DFT results

* amorphous SiO2 with 4.1 Si-CH3 per nm², etch step (*O)3Si(CH3) + HF(g) → (*O)3SiF + CH4(g) (HF replacing CH3), initial bond lengths at one Si site: Si–O 1.62, 1.64, 1.67 Å, Si–C 1.85 Å, cell area 1.45 nm²: transition-state theory on ωB97M-V//r2SCAN+rVV10 (remark: r2SCAN+rVV10 missed its lab check on barriers; may include the release of crowding strain; one patch of a glass that a learned potential made; one site of one small amorphous model) log10(rate/s⁻¹) per free site, from the gas at 1 Torr and 25 °C -23.0, log10(rate/s⁻¹) per free site, from the gas at 1 Torr and 250 °C -12.2, log10(rate/s⁻¹) per free site, from the gas at 1 Torr and 600 °C -6.4, base-10 logarithm of the forward rate constant in s⁻¹ at 25 °C, with the adsorbed state as the initial state -19.5, base-10 logarithm of the forward rate constant in s⁻¹ at 250 °C, with the adsorbed state as the initial state -6.2, base-10 logarithm of the forward rate constant in s⁻¹ at 600 °C, with the adsorbed state as the initial state 0.9
* clean Si0.5Ge0.5(001)-2×1, strained to the lattice of Si (−2.0%), reaction PH3(g) → PH2* + H* (dissociative adsorption) at the two atoms of one dimer (bare Si and bare Si), 2.36 nm² cell: transition-state theory on r2SCAN+rVV10 (remark: this method missed its lab check on barriers; one random arrangement of the alloy) log10(rate/s⁻¹) per free site from the gas at 1 Torr, 800 °C 4.5, log10(rate/s⁻¹) per free site from the gas at 1 Torr, 1000 °C 4.2, base-10 logarithm of the rate constant (s⁻¹) at 400 °C, with the adsorbed state as the initial state 6.5, base-10 logarithm of the rate constant (s⁻¹) at 600 °C, with the adsorbed state as the initial state 7.9, base-10 logarithm of the rate constant (s⁻¹) at 800 °C, with the adsorbed state as the initial state 8.7, base-10 logarithm of the rate constant (s⁻¹) at 1000 °C, with the adsorbed state as the initial state 9.3